According to GGA-PBEsol, hexagonal WC (P-6m2, hexagonal) (pressurized to 5 GPa) has a cell length a of 2.886 Å, a cell length c of 2.818 Å, a mass density of 16.00 g cm⁻³, a ⟨dNN⟩ of 2.182 Å, a minimum first-shell distance around W of 2.182 Å and a maximum first-shell bond length around tungsten of 2.182 Å. Experiment gives WC (P-6m2) at ambient pressure a density of 15.77 g/cm³ (X-ray). Experiment gives WC (hexagonal, P-6m2) at ambient pressure a = 2.91, c = 2.84 Å.